First-principles data

When an M-phase (P21/c) HfO2 (010) film with 12 layers of metal ions and vacuum on both sides (clean surface) is calculated with r2SCAN+rVV10 (remark: not checked against measurements), the mean surface M–(μ_2-O) bond distance is 1.98 Å, the average net atomic charge (Bader) of surface oxygen with 2 cation neighbors is -1.24 e, the mean surface M–(μ_4-O) bond distance is 2.21 Å and the average net atomic charge (Bader) of surface oxygen with 4 cation neighbors is -1.37 e.